Simulation summary

Task: estimate the r2SCAN+rVV10 result for tetrakis(tert-butoxo)hafnium adsorbed on amorphous Ta2O5 with 4.7 OH/nm² (in-plane cell area 1.27 nm²) (remark: crowded by its periodic images; one patch of a glass that a learned potential made; the slab has a lower form).
Answer: shortest distance from the molecule's O to the surface's Ta 2.03 Å, shortest distance from the molecule's Hf to the surface's O 2.12 Å, elongation of the molecule's most stretched Hf-O bond on adsorption 20 % and net Bader charge of the adsorbed molecule 0.14 e